Simulation summary

pre-reaction complex of the gas-phase ligand exchange RhF6 + Ga(CH3)3 → Rh(CH3)F5 + Ga(CH3)2F, spin quartet | ωB97X-D3(BJ) | Rh-F distance (bond that the reaction breaks): 1.96 Å | Rh-F Mayer bond order (bond that the reaction breaks): 0.50 | Ga-C distance (bond that the reaction breaks): 1.94 Å | Ga-C Mayer bond order (bond that the reaction breaks): 1.14 | Rh-C distance (bond that the reaction forms): 4.08 Å | Rh-C Mayer bond order (bond that the reaction forms): 0.00